α-AlF3(01-12) at its sixfold site, reaction AlBr2* + F* → Al vacancy + AlFBr2(g) at a top Al atom (originally bonded to 6 F), 1.92 nm² cell by r²SCAN+rVV10 (remark: not checked against measurements; a state may be metastable) → desorption energy of the etch product 4.92 eV